Computed values

hexagonal CrMoC2 in P-6m2; DFT (PBEsol); formation energy: -0.1 eV/atom
orthorhombic BaAuSn in Pnma; r2SCAN meta-GGA (remark: doubtful: it includes the strain energy of another functional's geometry); formation energy: -0.7 eV/atom
trigonal SnGe2STe2 in P-3m1; PET-OMat-S (machine-learned potential); formation energy: -0.1 eV/atom
orthorhombic BaSrCuP2 in Cmc2_1; PBEsol+D3(BJ) (remark: doubtful: it includes the strain energy of another functional's geometry); formation energy: -0.8 eV/atom
Ta2Sb2SO in P-1; MACE-MPA-0 (machine-learned potential); formation energy: -0.8 eV/atom
GaNbO4 in Cmmm; HSE06 hybrid DFT; formation energy: -2.4 eV/atom
VW3N5 in Cm; MACE-MPA-0 (machine-learned potential) (remark: doubtful: it relaxed to a cell whose proportions differ from the given one's by over 8%); formation energy: -0.5 eV/atom
orthorhombic YbRuO3 in Pnma; r2SCAN meta-GGA (remark: doubtful); formation energy: -2.3 eV/atom
orthorhombic Cu2PtNiAl4 in Fmm2; r²SCAN+rVV10; formation energy: -0.6 eV/atom
VRuGa in P63/mmc; DFT-LDA; formation energy: -0.3 eV/atom
monoclinic Sb2SSeTe in C2/m; PET-OMat-S+D3(BJ) (machine-learned potential); formation energy: -0.3 eV/atom
orthorhombic In5Al2P5As2 in Imm2; r2SCAN meta-GGA; formation energy: -0.5 eV/atom